| Compound | Case | Method | Remark | Infrared intensity (per cell, field normal to the surface) [km/mol] |
|---|---|---|---|---|
| clean Si0.5Ge0.5(001)-2×1 | band of the bend of SiH bonded to Ge and two Si (2 modes per cell) at the reacting site after the step AsH3(g) → AsH2* + H* (at the two atoms of one dimer (bare Si and bare Si)), 2.5 nm² cell | DFT-PBEsol | not checked against measurements; the product may have lower forms | 0.1 |
| a-SiO2 with 4.1 surface OH sites per nm² | band of the antisymmetric C-H stretch of CH3 bonded to N (the 2nd highest in wavenumber of 3 such; one mode per cell) at the reacting site after the step O-H* + O-Hf(C5H5)(NMe2)2* → (O)2Hf(C5H5)(NMe2)* + HNMe2 (earlier: HfCp(NMe2)3 binds at O-H and loses NMe2 as HNMe2), lateral cell size 1.5 nm² | DFT-PBEsol | not checked against measurements; one small patch, and a learned potential made the glass; the product may have lower forms | 1.2 |
| otherwise hydrogen-terminated Si(110) surface | band of the bend of SiH bonded to three Si (8 modes per cell) at the reacting site after the step SiHCl3(g) → SiCl3* + H* (at two bonded surface atoms (bare Si and bare Si)), lateral cell size 1.3 nm² | rev-vdW-DF2 | not checked against measurements; the product may have lower forms | 4.3 |
| hydroxylated wurtzite ZnO(10-10) slab bearing 3.0 terminal OH groups, 3.0 bridging OH groups and 3.0 H2O molecules per square nanometer | band of the bend of OH bonded to three Zn (the higher in wavenumber of 2 such; 4 modes per cell), lateral cell size 1.3 nm² | rev-vdW-DF2 | not checked against measurements | 5.6 |